Simulation summary

formula  symmetry  functional  elastic constant (C44) [GPa]  elastic constant (C55) [GPa]  elastic constant (C66) [GPa]
orthorhombic Sr₂YCu₂AlO₇  Ima2  r²SCAN and HSE06  73.1  51.4  54.5